First-principles data

hexagonal TaRu5 [P-62m, No. 189] by r²SCAN → Re(ε) at 633 nm -11, dielectric loss factor ε″ at 633 nm wavelength 46
tetragonal LaNi2GeP [P4/nmm, No. 129] by r²SCAN → Re(ε) at 633 nm 2.7, dielectric loss factor ε″ at 633 nm wavelength 13
hexagonal CaAl3 [P63/mmc, No. 194] by r²SCAN → Re(ε) at 633 nm -9.8, dielectric loss factor ε″ at 633 nm wavelength 24
orthorhombic Rh5ZnGa6 [Immm, No. 71] by r²SCAN → Re(ε) at 633 nm 4.1, dielectric loss factor ε″ at 633 nm wavelength 12